Calculated properties

When the (112̄0) face of WZ gallium(III) arsenide (10.0-Å-thick slab) is calculated with HSE06, the calculated E_gap is 1.89 eV. When GaAs (phase not stated) is measured, the band gap is 1.42 eV (approximate, undoped).
When Ni3Au2 (R-3m) is calculated with SevenNet-0 (machine-learned potential) (remark: without LO-TO splitting), the highest-frequency Γ mode without LO–TO splitting is 267 cm^-1.
When the (1 0 0) face of Ti₂CSi (P2₁/m, no. 11) (4.7-Å-thick slab) is calculated with PBE, the density of states N(E) averaged over approximately EF ± 0.2 eV is 0.538 states/eV per atom.
We ran PBE on the (110) surface of rock-salt ZrC (Fm-3m) (5.0 Å film) and found that its density of states N(E) averaged over approximately EF ± 0.2 eV is 0.535 states/eV per atom.
When N substituting for O (site 2 of 3) in TiSi3O8 (Immm) (1 in 24) is calculated with PBEsol+U, the total spin magnetic moment of the cell is 1 μ_B and the largest local magnetic moment (spin contribution) is 0.525 μ_B.
We ran HSE03 on AlGa₃Sb₂As₂ (Fmm2, no. 42) (remark: doubtful: it includes the strain energy of another functional's geometry) and found that its energy of mixing ΔE_mix (reference states: Al₂SbAs and Ga₂SbAs, both in space group P4̄m2) is 1.901 meV per atom.
We ran r²SCAN on the (10-10) surface of AlInO3 (P63/mmc) (5.7 Å film) and found that its CBM depth below vacuum is 4.12 eV.
When the (1 0 0) face of AlNO₄ (I4̄, no. 82) (9.2-Å-thick slab) is calculated with PBEsol, the CBM depth below vacuum is 4.60 eV.
When the Ag_Pt defect (next to 2 Au and 10 Pt) in Pt₃Au (Cmmm, no. 65) (4.17% Ag doping) is calculated with WC, the density of states N(E) averaged over approximately EF ± 0.4 eV is 1.034 states/eV per atom.
We ran LDA on PbZnTe₂ (P6₃mc, no. 186) (remark: doubtful: the gap is so narrow that the bands may be inverted) and found that its directional harmonic mean hole mass ⟨1/mh*⟩⁻¹ is 0.284 mₑ.
We ran r²SCAN on the Na_Cr⁰ defect in NaCrN₂ (I4̄2d, no. 122) (relative to the pure elements, supercell of 32 atoms) (remark: doubtful: it includes the strain energy of another functional's geometry) and found that its E_form is 2.33 eV.
When W₄CrMoN₆ (P1, no. 1) is calculated with PET-OMat-S (machine-learned potential), the transverse elastic wave velocity in the polycrystal is 3.171 km s⁻¹ and the Debye temperature derived from elastic moduli is 490.5 K.
When ferroelectric LN (R3c, no. 161) is calculated with PBEsol, the C44 is 61.68 GPa, the Poisson's ratio (Hill) is 0.258, the vL (polycrystal) is 6.636 km s⁻¹, the transverse elastic wave velocity in the polycrystal is 3.792 km s⁻¹ and the Debye temperature derived from elastic moduli is 572.8 K. Experimentally, it has a C44 of 60 GPa (single crystal), a Poisson's ratio of 0.261 (trigonal, single crystal, 298 K, Hill average of single-crystal constants, adiabatic, ultrasonic pulse), a longitudinal speed of sound of 6.6 km/s (single crystal), a transverse speed of sound of 3.777 km/s (trigonal, single crystal, 293 K, Hill average of single-crystal constants, adiabatic, resonance) and a Debye temperature of 560 K (hexagonal, single crystal).
When the Seᵢ⁰ defect in ordered ZnSe₀.₅Te₀.₅ (P3m1, no. 156) (in-plane strain: +3% biaxial, plane: (0001), cell size: 36 atoms, μi = μi(pure element)) is calculated with WC (remark: doubtful: it includes the strain energy of another functional's geometry), the E_form is 1.55 eV.
We ran revPBE on the W_Nb defect in Li₂TaNbO₆ (R3̄, no. 148) (site fraction 1/4) (remark: doubtful: it includes the strain energy of another functional's geometry) and found that its substitution energy is 2.32 eV.
We ran GFN1-xTB (tight binding) on ordered Sn₀.₀₆₂₅Ge₀.₀₆₂₅Si₀.₈₇₅ (Amm2, no. 38) and found that its Voigt–Reuss–Hill shear modulus is 42.91 GPa, its Hill-averaged Young's modulus is 109.6 GPa, its max. Γ phonon freq. (computed cell) is 464.8 cm^-1 and its energy of mixing ΔE_mix (reference states: GeSi₇ and SnSi₇, both in space group I4̄2m) is -1.468 meV per atom.